DFT (r2SCAN) predicts that the Ag-H pair (Ag_Si–H_i) in diamond cubic Si (charge -1, Cs symmetry, local vibrational mode: the highest of 2, mainly a stretch of Si-H) (remark: rough, as the stretch pulls hard on its neighbours) has a harmonic wavenumber ν̃ of 1766 cm⁻¹, an ω_harm (64-site cell, 1 k-point) of 1841 cm⁻¹, a harmonic frequency with the defect's H replaced by D of 1267 cm⁻¹ and a harmonic vibrational frequency with silicon-30 substituted for silicon-28 at a site 1.55 Å from the defect's hydrogen atom of 1764 cm⁻¹. rev-vdW-DF2 predicts that the band of the torsion of OH bonded to Si (one mode per cell) at the reacting site before the step O-H* + O-SiMe2(NMe2)* → (O)2SiMe2* + HNMe2 (earlier: SiMe2(NMe2)2 binds at O-H and loses NMe2 as HNMe2) on a-SiO2 with 4.1 surface OH sites per nm² (1.5 nm² supercell) (remark: such values missed their lab check in r2SCAN+rVV10; one small patch, and a learned potential made the glass) has a band position (harmonic approximation) of 886 cm⁻¹.